Computed values

According to optB88-vdW on rev-vdW-DF2 geometries, an ordered monolayer of the carboxylic acid C5H10O2 (R-COOH → RCOO* + H*, R = butyl, H* on a surface anion) on bare m-WO3(001) surface (coverage 3.69 molecules nm⁻², 2 per surface cell) (remark: this kind of calculation missed its lab check; such changes were mostly too negative; protons moved, so the layer isn't quite the equation's product) has a change in work function on coating (the step in the vacuum level, with no band bending) of -1.91 eV.
According to r²SCAN+rVV10, germanium (100) surface, initially bare with p(2×2) buckled dimers, after adsorption of 3.1 × 10¹⁴ HCl molecules/cm² (A = 1.28 nm² per surface cell) (remark: from a provisional projection) has a mean Cl-Ge ICOHP (added Cl bonded to 1 Ge) of -6.21 eV and a mean Cl-Ge bond order ICOBI (added Cl bonded to 1 Ge) of 0.87.
According to HSE06 on r²SCAN geometries, an O atom (neighbours Zn at 2.06 Å (which has 3 O), In at 2.13 Å (5 O), In at 2.15 Å (6 O), In at 2.19 Å (5 O); 3.25 Å from the defect) at interstitial H (charge -1; as H on metal; nearest metals Zn at 1.6 Å, Zn at 1.7 Å, In at 3.3 Å, Zn at 3.4 Å and Zn at 3.4 Å) in reduced-density amorphous InGaZnO4 (ρ = 5.24 g cm⁻³) (remark: such values missed their lab check; a learned potential made the glass; usually not the lowest form at this charge) has a quadrupole coupling C_Q of ¹⁷O of 3.21 MHz and a field-gradient asymmetry η of 0.64.
According to rev-vdW-DF2, the reaction Ir(EtCp)(chd)* + O* → Ir(EtCp)* + cyclo[CH(O)CHCH2CH2CHCH]* on Ir(211) (chd: 1,3-cyclohexadiene) (remark: this method missed its lab check; the path may rise further; the barrier may be too low, as DFT didn't follow the whole path; a much lower path may exist; only an estimate, as no saddle converged) has an activation barrier from the separately adsorbed reactants of 2.74 eV.
According to non-spin-polarized r²SCAN+rVV10//rev-vdW-DF2, the reaction C2H4* → 2 CH2* on Al3Ti(110) (remark: the same calculation in rev-vdW-DF2 missed its lab check; these minima needn't be the lowest) has a forward barrier from the local minimum just before the transition state of 1.036 eV and a reverse barrier from the local minimum just after the transition state of 1.368 eV.
According to PBEsol ΔSCF on r²SCAN+rVV10 geometries, a surface Hf atom (bonded to 7 O, and to F of the adsorbate; 1.5 Å below the adsorbate-free surface's top heavy atom) beside reacted F2 (split into 2 × F (on Hf)) on clean monoclinic HfO2(-111) surface (0.76 nm⁻² coverage) (remark: its lab check passed, but had no case like this; its calibration, in a metal, may not carry over; other products may be lower; less sure for a transition metal in a compound) has a core-level Hf 4f7/2 binding energy (from the vacuum level of the adsorbate-free surface, calibrated to one measured line) of 20.89 eV.
At the B2GP-PLYP-D3(BJ)//ωB97X-D3(BJ) level, the gas-phase electron-impact dissociative ionization e + SnCl2(NH3) → SnCl(NH3)⁺ + Cl + 2e (remark: not checked against measurements) shows a thermochemical threshold energy at 0 K of 10.25 eV.
According to rev-vdW-DF2, the reaction H2* + I* → HI* + H* on Si-terminated hexagonal MoSi2(10-11) (remark: not checked against measurements; the surface itself rearranges) has a reaction energy (each species adsorbed separately) of 0.86 eV.
At the ωB97M-V/SMD//B3LYP-D4 level, Si-O bond breaking by H3PO4(aq) in SiO2 modeled as a SiF3-OSi(OH)3 cluster (explicit solvation by 3 further H2O, 1 mol dm⁻³ etchant, associative mechanism as an alternative to the lowest route found) (remark: this method missed its lab check) shows a Gibbs energy barrier at 25 °C (largest rise from the reactants or any minimum reached first) of 63.7 kJ/mol.
At the CCSD(T)//ωB97X-D3(BJ) level, gaseous [CuI]2 (name: copper monoiodide dimer) shows a vertical ionization energy of 8.85 eV.
At the HSE level, the N-for-O substitution in amorphous In-Ga oxide with 3 In to every 1 Ga (site-averaged (n = 3), host O bonded to 1 In and 2 Ga before substitution) (remark: a learned potential made the glass; not checked against measurements, and a related check on crystals missed) shows a transition level above valence band (+1/-1) of 1.90 eV.
At the r²SCAN level, Al2O3 in #167 (corundum crystal structure, unconfined compression parallel to [2-1-10], other σij = 0) shows a volume change (at 0.8% compressive strain) of -0.4 %, a volume change (at 2% compressive strain) of -1.0 %, a volume change (at 4% compressive strain) of -2.0 %, a volume change (at 6% compressive strain) of -2.8 %, a volume change (at 8% compressive strain) of -3.5 % and a volume change (at 10% compressive strain) of -3.9 %.